Computed values

## (001) Ir$_5$Rh$_4$ surface in Immm, 22.8 Å thick film
HSE06 results
computed E$_{gap}$: 0.00 eV

## (110) Ag$_2$SnTe$_3$ surface in Cmc2$_1$, 6.7 Å thick film
HSE06 results
computed E$_{gap}$: 1.47 eV
experimental value: bulk Ag2SnTe3 (phase not stated): band gap = 0.08 eV (thermal gap, transport)

## (100) SrGeV$_2$O$_8$ surface in C2/m, 12.6 Å thick film
HSEsol results
computed E$_{gap}$: 2.45 eV

## Nb$_6$Mo$_5$Mn in Immm
HISS results
computed E$_{gap}$: 0.00 eV

## Co2AuCuSn4 in P-3m1, (11-20) surface, 10.1 Å film
optB88-vdW results
computed E$_{gap}$: 0.00 eV

## SrCaPtAl in R3m
PBEsol+SOC results
computed E$_{gap}$: 0.00 eV

## (110) Pd$_4$Te surface in P-42$_1$c, 3.8 Å thick film
HISS results
computed E$_{gap}$: 0.00 eV

## Li$_2$TeCl$_6$ in P-31m, freestanding sheet, thickness of 2 layers
HISS+SOC results
computed E$_{gap}$: 3.74 eV

## MoWGe$_2$Si$_2$ in Amm2
r2SCAN results
computed E$_{gap}$: 0.00 eV

## (110) PtNi$_5$ surface in P4/mmm, 5.5 Å thick film
PBEsol results
computed E$_{gap}$: 0.00 eV

## (100) HfZrMo surface in I4mm, 5.0 Å thick film
HSE06 results
computed E$_{gap}$: 0.00 eV

## (010) Rh$_6$Zn$_5$B surface in Immm, 8.9 Å thick film
HSE06 results
computed E$_{gap}$: 0.00 eV

## TaMo$_4$Se$_{10}$ in P1, freestanding sheet, thickness of 2 layers
r2SCAN results
computed E$_{gap}$: 0.00 eV

## Cs$_3$Ag$_2$Cl$_3$Br$_2$ in I4/mmm
HSE06 results
computed E$_{gap}$: 3.02 eV

## NaH$_3$O$_2$ in Pbca
r²SCAN+D3(BJ)-ATM results
computed E$_{gap}$: 5.07 eV

## NpS in Fm-3m
PBEsol+D4 results
computed E$_{gap}$: 0.00 eV

## (110) CsSnS$_3$ surface in P-1, 14.4 Å thick film
HSE06 results
computed E$_{gap}$: 3.02 eV
experimental value: bulk CsSnS3 (triclinic, P-1): band gap = 2.44 eV

## IrRhAl2 in Fm-3m, (110) surface, 4.2 Å film
HSE06 results
computed E$_{gap}$: 0.00 eV

## ZrRhAu in I4mm, (100) surface, 8.5 Å film
HISS results
computed E$_{gap}$: 0.00 eV

## Ba$_3$InGaSn$_2$ in Imm2
r2SCAN results
computed E$_{gap}$: 0.00 eV

## copper(II) molybdate (CuMoO$_4$) in Cmcm
HSE06 results
computed E$_{gap}$: 3.42 eV

## rubidium silver bismuth chloride (Rb$_2$AgBiCl$_6$) in I4/m, (100) facet, 3.7 Å thick film
HSE06 results
computed E$_{gap}$: 1.08 eV

## Au$_2$AgZn, film, in (110) orientation,, ≈10 Å thick, Ag → Cd substitution at the outermost Ag sites
PBEsol results
computed E$_{gap}$: 0.00 eV

## (10-11) Pt$_4$Ag surface in R-3m, 7.2 Å thick film
r2SCAN results
computed E$_{gap}$: 0.00 eV